DFT results

| Compound | Space group | Theory | Remark | Result |
|---|---|---|---|---|
| Rb₂ZnFe₂S₄ | P4₂/nnm | DFT-HSE06 | - | calculated least direct gap 2.80 eV |
| silicon diiodide (SiI₂) | R-3 | r²SCAN+D4 | - | net magnetic moment 0.00 μB/atom |
| Fe₂Cr₂O₉ | C2/m | r²SCAN+U | - | net magnetic moment 0.00 μB/atom |
| InTaS₃I | Pmmn | r²SCAN+rVV10 | the magnetic order is undecided | net magnetic moment 0.00 μB/atom |
| MnVF₆ | R-3 | DFT-PBE | - | volume 14.4 Å³/atom |
| Al2O3 | Cmc21 | r²SCAN+D4 | - | net magnetic moment 0.00 μB/atom |
| CsLi₃F₄ | P-62c | DFT-PBE | - | density 2.97 g/cm³; energy above competing phases 14 meV/atom; cohesive energy 4.13 eV/atom |
| HfTi₄Nb₂Ga₂ | I4/mmm | DFT-r2SCAN | - | net magnetic moment 0.00 μB/atom |
| Cr₃Ge₅O₁₆ | Imm2 | r²SCAN+U | - | density 5.72 g/cm³; energy above competing phases 23 meV/atom; states at Fermi level 0.03 per eV per atom |
| BaLaScHfO6 | R3 | DFT-HSE06 | - | formation energy -3.53 eV/atom |
| BHS | I-4 | DFT-r2SCAN | - | density 2.20 g/cm³; cohesive energy 4.13 eV/atom |
| TlTaB2O6 | Pmn21 | DFT-r2SCAN | - | formation energy -2.55 eV/atom |
| europium(II) fluoride (EuF₂) | P6₃mc | DFT-r2SCAN | - | calculated band gap 0.37 eV |
| Ba₂AgAuBi₂ | Pmmn | DFT-r2SCAN | - | net magnetic moment 0.00 μB/atom |
| sodium cyanate (NaOCN) | R3m | DFT-r2SCAN | - | net magnetic moment 0.00 μB/atom |
| BaMgCdAs2 | I-4m2 | r²SCAN+rVV10 | - | volume 25.7 Å³/atom |